First-principles data

With r2SCAN meta-GGA, we obtain for Lu2ZrO5 (P1) a modulus of rigidity of 72 GPa and a Young's modulus E of 188 GPa.
With the study of doping limits (r²SCAN, against HSE06's band edges), we obtain for BaZn2O3 (Cmc2_1) an EF − EV at the p-type doping limit of 0.44 eV and an upper limit of the Fermi level under n-type doping, measured down from the CBM of 0.27 eV.
With the study of a defect (r²SCAN, against HSE06's band edges), we obtain for interstitial H in Ag3SbSe4 (I-42m) a defect formation energy (DFE) with EF at the center of the band gap, under defect-favoring growth conditions of 1.01 eV.
With r2SCAN meta-GGA, we obtain for a (0 0 1) slab of WPt2 (Immm) a surface energy per unit area of 2.53 J/m2.
With r2SCAN meta-GGA, we obtain for a (1 1 0) slab of inverse Heusler Mn2CoSi (F-43m) a work function of 4.61 eV.
Calculations on a (21-30) slab of Ir2Sn3 (P6_3/mmc) with DFT (PBEsol) yield a surface energy per unit area of 1.29 J/m2.
Calculations on Bi2OSe2 (P4/nmm) with G0W0@r²SCAN yield a calculated G₀W₀ quasiparticle band gap of 1.22 eV.
Calculations on pyrochlore Y2Zr2O7 with r²SCAN+rVV10 yield a density ρ of 5.47 g/cm3, an energy above the lowest-energy combination of other phases of 56 meV/atom and an atomisation energy per atom of 7.53 eV per atom.
Calculations on a (1 1 0) slab of Rb2NaBiSe4 (I-42m) (slab: large) with the study of adsorption in HSE06 (starting from r²SCAN+rVV10's structures) yield a H adsorption energy (HSE06) of 0.04 eV.
With r²SCAN+rVV10, we obtain for a (1 0 0) slab of SiC6As2H18Cl4 (P2_1/c) an ionization potential (IP) of 6.29 eV.
With HSE06, as a correction to r²SCAN+rVV10, we obtain for the (100) surface of PdAsS (Pbcn) an E_vac − E_VBM (HSE06) of 6.12 eV and an electron affinity χ calculated with HSE06 of 4.63 eV.
With HSE06+MBD-FI, we obtain for Nb3Se2 (I4/mmm) (scheme: MBD-FI, parts: layers) an exfoliation energy at the HSE06+MBD-FI level of 34.5 meV/Å^2.